Computed values

1. pseudobrookite magnesium dititanate, N$_{O}$, site 8f at 0 0.31 0.06: r²SCAN with HSE06 band edges free-to-bound emission linewidth at 300 K (electron capture in charge state 0) 0.71 eV
2. InSb0.978N0.022 (F-43m), random alloy: r²SCAN+rVV10 ΔH$_{mix}$ 16.5 meV/atom, regular-solution interaction parameter 1.519 eV per shared site, density 5.71 g/cm^3, relative volume of mixing ΔV$_{mix}$/V$_{Vegard}$ -0.2 %
3. CsErZnSe$_3$ (No. 63), V$_{Zn}$: r²SCAN+rVV10 with HSE06 band edges ZPL of the conduction-band-to-defect transition (initial charge state -1) 1.98 eV, lattice relaxation energy for electron capture by the -1 charge state 0.62 eV, mean phonon energy E$_{ph}$ for capture of an electron by the -1 charge state 15 meV, HR factor S, lower limit (e⁻ capture, charge state -1) 41.0, classical nonradiative multiphonon (NMP) barrier for electron capture in charge state -1 0.74 eV, free-to-bound emission peak (radiative electron capture, initial q = -1) 1.35 eV
4. Ba$_4$PdAg (No. 15): r²SCAN+rVV10 total magnetic moment per atom 0.07 μ_B/atom